DFT results

dimerized Si(100)-(2×1) slab with one Si–OH and one Si–H bond per dimer (all Si–OH on the same side of the row), band of the bend of OH bonded to Si (one mode per cell) at the reacting site after the step O-H* + HfCl4 → O-HfCl3* + HCl, lateral cell size 1.2 nm² / GGA-PBEsol (remark: not checked against measurements; the product may have lower forms) / infrared intensity (per cell, field normal to the surface): 16 km/mol
hydroxylated (101) face of α-cristobalite SiO₂ with 4.9 OH nm⁻² present as single silanols, band of the skeletal bend at Si bonded to C and three O (mixed with the skeletal bend at C bonded to two C and Si; skeletal bend at CH bonded to two C; one mode per cell) at the reacting site after the step O-H* + SiPh(OMe)3 → O-SiPh(OMe)2* + MeOH, lateral cell size 1.6 nm² / GGA-PBEsol (remark: not checked against measurements; the product may have lower forms; rough, from few k-points) / infrared intensity (per cell, summed over both in-plane directions): 17 km/mol
β-Si₃N₄(0001) covered with NH₂ (6.0 nm⁻²) and NH (6.0 nm⁻²), band of the bend of NH bonded to two Si (the highest in wavenumber of 3 such; one mode per cell) at the reacting site after the step N-H* + SiMe3Cl → N-SiMe2Cl* + CH4, lateral cell size 1.5 nm² / rev-vdW-DF2 (remark: not checked against measurements; the product may have lower forms) / infrared intensity (per cell, field normal to the surface): 78 km/mol
AlN(101̄0) with 1 ML NH₂ atop surface Al and 1 ML H atop surface N (one per site), band of the Al-N stretch of NH2 bonded to Al and Hf (one mode per cell) at the reacting site after the step N-H* + Hf(NEtMe)4 → N-Hf(NEtMe)3* + HNEtMe, lateral cell size 0.9 nm² / GGA-PBEsol (remark: not checked against measurements; the product may have lower forms) / infrared intensity (per cell, field normal to the surface): 16 km/mol